When the gas-phase complex formed between HfF<sub>4</sub> and (CH<sub>3</sub>)<sub>3</sub>CNH<sub>2</sub> before protolysis releases HF and leaves Hf((CH<sub>3</sub>)<sub>3</sub>CNH)F<sub>3</sub> (calculated as a singlet) is calculated with ωB97X-D3(BJ), the Hf–F separation for the bond that undergoes scission in the reaction is 1.93 Å, the MBO of the Hf–F bond that breaks in the reaction is 0.91, the H–N separation for the bond that undergoes scission in the reaction is 1.02 Å, the MBO of the H–N bond that breaks in the reaction is 0.95, the Hf–N distance (bond formed in the reaction) is 2.41 Å and the MBO(Hf–N) for the bond formed during the reaction is 0.35.
When the entrance-channel complex of the gas-phase HfF<sub>4</sub> + CH<sub>3</sub>CH<sub>2</sub>OH → Hf(CH<sub>3</sub>CH<sub>2</sub>O)F<sub>3</sub> + HF protolysis (calculated as a singlet) is calculated with ωB97X-D3(BJ), the Hf–F separation for the bond that undergoes scission in the reaction is 1.94 Å, the MBO of the Hf–F bond that breaks in the reaction is 0.89, the H–O separation for the bond that undergoes scission in the reaction is 0.97 Å, the MBO of the H–O bond that breaks in the reaction is 0.95, the Hf–O distance (bond formed in the reaction) is 2.31 Å and the MBO(Hf–O) for the bond formed during the reaction is 0.30.